Formula; Functional; Remark; Result
dissociation of adsorbed cyclo[CH(SiCl)CHCHCHCH] into adsorbed Cp and adsorbed SiCl on Si-terminated C54-TiSi2(111); rev-vdW-DF2; -; "Si-C distance in the transition state (breaking bond) 3.06 Å; magnitude of the transition state's imaginary frequency (rigid slab) 46 cm-1; net Bader charge on the adsorbate in the transition state -0.78 e; zero-point correction to the forward barrier -0.03 eV"
formation of C5H5* and SiI* from cyclo[CH(SiI)CHCHCHCH]* on silicon-terminated TiSi(210) (axis convention b < c < a); rev-vdW-DF2; "the saddle has no imaginary mode on a rigid slab; the saddle is mainly another motion than the bond's breaking"; "Si-C distance in the transition state (breaking bond) 2.01 Å; net Bader charge on the adsorbate in the transition state -0.86 e; zero-point correction to the forward barrier -0.03 eV"
reaction cyclo[CH(Si)CHCHCHCH]* → (Cp)* + Si* on Si-terminated tetragonal MoSi2(112); rev-vdW-DF2; -; "Si-C distance in the transition state (breaking bond) 2.36 Å; magnitude of the transition state's imaginary frequency (rigid slab) 84 cm-1; net Bader charge on the adsorbate in the transition state -0.51 e; zero-point correction to the forward barrier -0.04 eV"
breakdown of Si(CH3)3 already adsorbed on molybdenum (110) into Si(CH3)2* and CH3*; rev-vdW-DF2; -; "Si-C distance in the transition state (breaking bond) 2.30 Å; magnitude of the transition state's imaginary frequency (rigid slab) 222 cm-1; net Bader charge on the adsorbate in the transition state -0.50 e; zero-point correction to the forward barrier -0.06 eV"
cleavage of adsorbed cyclo[CH(SiI3)CHCHCHCH] into adsorbed cyclopentadienyl and adsorbed SiI3 on the mixed Ni/Si-terminated NiSi(111) surface; rev-vdW-DF2; -; "Si-C distance in the transition state (breaking bond) 2.33 Å; magnitude of the transition state's imaginary frequency (rigid slab) 121 cm-1; net Bader charge on the adsorbate in the transition state -2.08 e; zero-point correction to the forward barrier -0.05 eV"
cyclo[CH(SiI3)CHCHCHCH](ads) → C5H5(ads) + SiI3(ads) over Si-terminated CoSi2 (111); rev-vdW-DF2; -; "Si-C distance in the transition state (breaking bond) 2.50 Å; magnitude of the transition state's imaginary frequency (rigid slab) 160 cm-1; net Bader charge on the adsorbate in the transition state -0.77 e; zero-point correction to the forward barrier -0.05 eV"
reaction [CH3][N]1[Si]2[N]([CH3])[C]12[CH3]* → cyclo[C(CH3)N(CH3)SiN(CH3)]* on Ir(111); rev-vdW-DF2; "an earlier saddle may be higher; further bonds break past the saddle"; "Si-C distance in the transition state (breaking bond) 2.80 Å; magnitude of the transition state's imaginary frequency (rigid slab) 191 cm-1; net Bader charge on the adsorbate in the transition state 0.38 e; zero-point correction to the forward barrier -0.02 eV"
reaction cyclo[CH(Si)CHCHCHCH]* → (Cp)* + Si* on Si-terminated TaSi2(10-12); rev-vdW-DF2; -; "Si-C distance in the transition state (breaking bond) 2.47 Å; magnitude of the transition state's imaginary frequency (rigid slab) 78 cm-1; net Bader charge on the adsorbate in the transition state -0.53 e; zero-point correction to the forward barrier -0.03 eV"
the reaction cyclo[CH(SiI)CHCHCHCH]* → (Cp)* + SiI* on Ni-terminated δ-Ni2Si(100) (axes b < a < c); rev-vdW-DF2; -; "Si-C distance in the transition state (breaking bond) 2.79 Å; magnitude of the transition state's imaginary frequency (rigid slab) 151 cm-1; net Bader charge on the adsorbate in the transition state -0.27 e; zero-point correction to the forward barrier -0.07 eV"
the reaction cyclo[CH(SiI3)CHCHCHCH]* → (Cp)* + SiI3* on Si-terminated PtSi(011) (axes b < a < c); rev-vdW-DF2; -; "Si-C distance in the transition state (breaking bond) 2.78 Å; magnitude of the transition state's imaginary frequency (rigid slab) 41 cm-1; net Bader charge on the adsorbate in the transition state -1.08 e; zero-point correction to the forward barrier -0.08 eV"
cyclo[CH(SiH2)CHCHCHCH](ads) → C5H5(ads) + SiH2(ads) over Si-terminated NbSi2 (10-12); rev-vdW-DF2; -; "Si-C distance in the transition state (breaking bond) 2.38 Å; magnitude of the transition state's imaginary frequency (rigid slab) 229 cm-1; net Bader charge on the adsorbate in the transition state -0.86 e; zero-point correction to the forward barrier -0.06 eV"
breakdown of SiCl(CH3)2 already adsorbed on ruthenium (0001) into SiClCH3* and CH3*; rev-vdW-DF2; -; "Si-C distance in the transition state (breaking bond) 2.21 Å; magnitude of the transition state's imaginary frequency (rigid slab) 172 cm-1; net Bader charge on the adsorbate in the transition state 0.09 e; zero-point correction to the forward barrier -0.04 eV"
reaction cyclo[CH(Si)CHCHCHCH]* → (Cp)* + Si* on Si-terminated IrSi(011) (axes b < a < c); rev-vdW-DF2; -; "Si-C distance in the transition state (breaking bond) 2.67 Å; magnitude of the transition state's imaginary frequency (rigid slab) 201 cm-1; net Bader charge on the adsorbate in the transition state -0.08 e; zero-point correction to the forward barrier -0.06 eV"
reaction Si(CH3)(N(C(CH3)(NCH3))(CH3))* → SiN(C(CH3)(NCH3))(CH3)* + CH3* on Co(0001); rev-vdW-DF2; -; "Si-C distance in the transition state (breaking bond) 2.29 Å; magnitude of the transition state's imaginary frequency (rigid slab) 181 cm-1; net Bader charge on the adsorbate in the transition state 0.09 e; zero-point correction to the forward barrier -0.05 eV"